DFT results

With PBE, we obtain for Li₂PdIn (F4̄3m, no. 216) (uniaxial ε_[111] = +2.25%, ε_⊥ = 0) a calculated bandgap of 0.00 eV. With PBEsol, we obtain for CsPbBrI₂ perovskite (P4/mmm, no. 123) an E_form of -1.25 eV/atom.